Calculated properties

crystal; space group; case; theory; remark; total spin moment per cell [μ_B]; highest spin moment of any atom [μ_B]
WSSe; -; N substituting for S in a sheet, 1 in 12; r2SCAN meta-GGA; -; 1; 0.235
trigonal Sn₂SSe₃; P3m1; N_S, 1 of 4 replaced; PBE+D3(BJ); doubtful; 0.222; 0.084
trigonal MoWS₄; P3̄m1; neutral Moᵢ, periodic cell with 48 atoms; r2SCAN+rVV10; doubtful: the moment doesn't fit the electron count, so bands are partly filled on this k-mesh; 0.875; 0.263
tetragonal ZrHfO₄; P4̄m2; neutral V_Hf, periodic cell with 24 atoms; DFT (PBE); -; 4; 0.648
triclinic CuAgNa₂O₄; P1̄; N_O (site 2 of 2), 1 of 12 replaced; revPBE+D3; -; 1; 0.862
6H-Ta₂Ba₄O₉; P6₃/m; neutral V_Ba (site 3 of 3), periodic cell with 30 atoms; SCAN; -; 2; 0.162
Mg2CdZn2O5; R3m; Mn substituting for Zn (site 1 of 2), 25% Mn; DFT (PBE); doubtful: the moment doesn't fit the electron count, so bands are partly filled on this k-mesh; 4.812; 4.246
rhombohedral Al₃InO₆; R3; N_O (4-fold site), 16.7% N substitution; r2SCAN meta-GGA; -; 1; 0.559
Si5Ge7N16; P1; neutral N vacancy (site 16 of 16), 28-atom cell; DFT (PBE); doubtful; 0.332; 0.082
trigonal RbCs₅Cl₆; P3̄m1; neutral Hᵢ, periodic cell with 36 atoms; DFT-LDA; -; 1; 0.221
trigonal MoWSeTe₃; P3m1; As_Te (site 2 of 3), 1 of 12 replaced; rev-vdW-DF2; doubtful; 0.333; 0.046
monoclinic Ga₃InO₆; Cm; P_O (site 6 of 6), 1 of 18 replaced; optB88-vdW; -; 1; 0.344
hexagonal AgYO₂; P6₃/mmc; Cl_O, 1 of 16 replaced; PBEsol0; doubtful; 0.500; 0.099
tetragonal PaNa₃F₈; I4/mmm; O_F, 12.5% O substitution; DFT (PBEsol); -; 1; 0.759
Cr2S3; R-3; neutral B interstitial, 30-atom cell; DFT (PBEsol); doubtful: the moment doesn't fit the electron count, so bands are partly filled on this k-mesh; 1.178; 2.437
trigonal SnHfS₄; P3m1; P_S (site 3 of 4), 6.25% P substitution; PBE+D3(BJ); -; 0.996; 0.213